First-principles data

r²SCAN+rVV10 with HSE06 band edges predicts that the YSF(10-10) [P63/mmc]/Sb2Se3(101) [Pnma] heterointerface has a barrier height for holes going from the film to the substrate of -1.15 eV and a barrier height for electrons going from the substrate to the film of 1.04 eV.